Simulation summary

wurtzite AlN (P63mc), In on Al's site by HSE06 => distance from the In atom to its nearest neighbour, N (charge 0) 2.09 Å, displacement of the In atom from the lattice site (charge 0) 0.00 Å
hexagonal boron nitride, In<sub>B</sub> by r2SCAN+rVV10 => distance from the In atom to its nearest neighbour, N (charge -2) 2.11 Å, displacement of the In atom from the lattice site (charge -2) 1.06 Å